Simulation summary

diamond cubic Si (Fd-3m), As on Si's site next to Pt on Si's site, charge -1, spin 1, about C3v symmetry, nucleus: Pt with 3 Si at 2.31 Å and 1 As at 2.42 Å, part of the defect and with the most spin by DD-PBE0 on HSE06 geometries (remark: the ground state is unsure; sensitive to the k-mesh) => local spin population from Voronoi analysis 0.428 electrons
beta-Si3N4, C_N-Va_N pair, charge +1, spin 1/2, on the N site with 3 Si at a mean 1.74 Å and the N site with 3 Si at a mean 1.74 Å, about C1 symmetry, nucleus: Si with 4 N at 1.72 to 1.75 Å, 4.47 Å from the atom with the most spin by DD-PBE0 on HSE06 geometries (remark: this charge is never the stable one) => local spin population from Voronoi analysis 0.003 electrons
monoclinic HfO2, H_i-N_i pair, charge -1, spin 1/2, about C1 symmetry, nucleus: Hf with 7 O at 2.05 to 2.33 Å and 1 N at 2.28 Å, 2.28 Å from the atom with the most spin by r²SCAN on HSE06 geometries (remark: this charge is never the stable one) => local spin population from Voronoi analysis 0.007 electrons
4H-SiC (P63mc), interstitial C next to interstitial O, 4H polytype, charge -1, spin 1/2, about Cs symmetry, nucleus: Si with 4 C at 1.83 to 1.89 Å, 2.61 Å from the atom with the most spin, mean of 2 alike by HSE06 => local spin population from Voronoi analysis 0.037 electrons, s-projected spin magnetization within the atom's PAW sphere 0.011 electrons, PAW-sphere p spin population of the atom 0.020 electrons, d-projected spin magnetization within the atom's PAW sphere 0.005 electrons
low quartz (SiO2), Ag_Si defect, charge -2, spin 1/2, about C2 symmetry, nucleus: Si with 4 O at 1.59 to 1.62 Å, 6.23 Å from the atom with the most spin, mean of 2 alike by r²SCAN on HSE06 geometries => local spin population from Voronoi analysis 0.000 electrons